When interstitial Si in 3C-SiC (F-43m) (3C polytype, charge +3, Td symmetry, atom: the defect's Si, with 4 C and 6 Si as neighbours) is calculated with HSE06 at r2SCAN's lattice, the Einstein frequency along the stiffest axis (all other atoms fixed) is 556 cm-1.
When the Fᵢ–Fᵢ center in GaN (charge -2, Cs symmetry, atom: one of the defect's two F, with 3 Ga as neighbours) is calculated with r2SCAN, the Einstein frequency along the stiffest axis (all other atoms fixed) is 503 cm-1, the Einstein-oscillator wavenumber ν̃_E for one atom vibrating along its second-stiffest axis in an otherwise rigid lattice is 368 cm-1 and the single-atom vibrational frequency in the softest direction with all other atoms frozen is 310 cm-1.
When the Si_{Al}–Zn_{Al} center in AlN (charge +1, C1 symmetry, atom: the defect's Si, with 4 N as neighbours) is calculated with r2SCAN, the Einstein frequency along the stiffest axis (all other atoms fixed) is 575 cm-1, the Einstein-oscillator wavenumber ν̃_E for one atom vibrating along its second-stiffest axis in an otherwise rigid lattice is 548 cm-1 and the single-atom vibrational frequency in the softest direction with all other atoms frozen is 535 cm-1.
We ran RPBE at r2SCAN's lattice on the S_{Si}–Te_{Si} center in Si (charge +1, nearly C3v symmetry, atom: the defect's S, with 3 Si as neighbours) and found that its Einstein wavenumber ν̃_E in the stiffest direction with the remaining atoms held fixed (supercell of 64 sites, one k-point) is 291 cm-1.
We ran r2SCAN on the N_{O}–Si_{Hf} center in o-HfO₂ (Pca2₁, orthorhombic) (charge -1, at a 4-fold site of O, C1 symmetry, atom: the defect's N, with 1 Si, 3 Hf and 2 O as neighbours) (remark: the structure may be metastable in r2SCAN) and found that its Einstein frequency along the stiffest axis (all other atoms fixed) is 749 cm-1, its Einstein-oscillator wavenumber ν̃_E for one atom vibrating along its second-stiffest axis in an otherwise rigid lattice is 537 cm-1 and its single-atom vibrational frequency in the softest direction with all other atoms frozen is 479 cm-1.
We ran r2SCAN on the Oᵢ–Oᵢ center in bixbyite Y₂O₃ (charge -2, C1 symmetry, atom: the defect's O nearest to Y, with 4 Y and 6 O as neighbours) and found that its Einstein frequency along the stiffest axis (all other atoms fixed) is 530 cm-1, its Einstein-oscillator wavenumber ν̃_E for one atom vibrating along its second-stiffest axis in an otherwise rigid lattice is 505 cm-1 and its single-atom vibrational frequency in the softest direction with all other atoms frozen is 450 cm-1.
We ran RPBE at r2SCAN's lattice on the C_{B}–V_{B} center in cubic BN (charge 0, Cs symmetry, atom: the defect's C, with 4 N as neighbours) and found that its Einstein frequency along the stiffest axis (all other atoms fixed) is 981 cm-1.
We ran r2SCAN on N on O's site next to N on O's site in rhombohedral LaAlO3 (R-3c) (charge +1, C1 symmetry, atom: the other of the defect's two N, with 1 N, 1 Al and 2 La as neighbours) and found that its Einstein frequency along the stiffest axis (all other atoms fixed) is 754 cm-1, its Einstein-oscillator wavenumber ν̃_E for one atom vibrating along its second-stiffest axis in an otherwise rigid lattice is 594 cm-1 and its single-atom vibrational frequency in the softest direction with all other atoms frozen is 508 cm-1.
When the Al_{C}–B_{C} center in C (Fd-3m, cubic) (charge -1, C3v symmetry, atom: the defect's B, with 3 C and 1 Al as neighbours) is calculated with r2SCAN, the Einstein frequency along the stiffest axis (all other atoms fixed) is 1038 cm-1, the Einstein-oscillator wavenumber ν̃_E for one atom vibrating along its second-stiffest axis in an otherwise rigid lattice is 1037 cm-1 and the single-atom vibrational frequency in the softest direction with all other atoms frozen is 980 cm-1.
We ran HSE06 at r2SCAN's lattice on S_{O} in alpha-quartz SiO₂ (P3₂21, trigonal) (charge +1, C1 symmetry, atom: the defect's S, with 2 Si as neighbours) and found that its Einstein frequency along the stiffest axis (all other atoms fixed) is 397 cm-1.